When a nanosheet of ordered H$_2$Mg$_{0.5}$Cd$_{0.5}$O$_2$ (space group C2/m) (2 layers thick) is calculated with PBE+D3(BJ), the ionization energy is 4.10 eV.
We ran DFT (PBEsol) on Ge substituting for Si in MnP-type PtSi (12.5% Ge doping) and found that its density of states within about 0.4 eV of the Fermi energy is 0.243 states/eV per atom.
When In$_4$N$_3$P (space group Pmm2) is calculated with r2SCAN meta-GGA, the a is 3.691 Å, the lattice parameter b is 7.449 Å and the c is 5.167 Å.
We ran PET-OMat-S+D3(BJ) (machine-learned potential) on AsPS$_3$ (space group P2$_1$/c) and found that its formation energy per atom is -0.23 eV atom⁻¹.
We ran DFT (PBE) on the TaW (010) surface (space group Cmmm) (11.4 Å thick film) (remark: doubtful: it includes the strain energy of another functional's geometry) and found that its E$_{surf}$ is 2.75 J/m2.
We ran DFT (PBE) on the YSc$_2$In$_2$N$_5$ (100) surface (space group C2/m) (4.7 Å thick film) (remark: doubtful: it includes the strain energy of another functional's geometry) and found that its E$_{surf}$ is 2.11 J/m2.
When HfZr$_2$N$_3$ (space group Immm) is calculated with DFT (PBEsol), the density of states within about 0.4 eV of the Fermi energy is 0.318 states/eV per atom.
We ran DFT (PBE) on the VW$_2$Si$_6$ (001) surface (space group Immm) (19.0 Å thick film) (remark: doubtful: it includes the strain energy of another functional's geometry) and found that its E$_{surf}$ is 2.78 J/m2.
When P substituting for O in rutile SnO$_2$ (space group P4$_2$/mnm) (doped at 1 in 16, biaxially strained by +2% in the (001) plane) is calculated with DFT-LDA, the net spin magnetization integrated over the cell is 0.926 μ_B and the max. atomic spin moment m$_s$ is 0.575 μ_B.
When HfSSe (space group P3m1) is calculated with PBE+D3(BJ), the average volume per atom is 22.9 Å^3/atom.
We ran r2SCAN meta-GGA on B substituting for N in CaN$_2$ (space group I4/mmm) (1 in every 16 substituted) and found that its density of states within about 0.4 eV of the Fermi energy is 0.439 states/eV per atom.
We ran DFT (PBE) on a neutral Al vacancy (site 2 of 2) in InGa3Al2P6 (space group P1) (24-atom cell) and found that its mean outward relaxation of the nearest neighbours around the defect is -0.053 Å and its largest displacement of a host atom is 0.370 Å.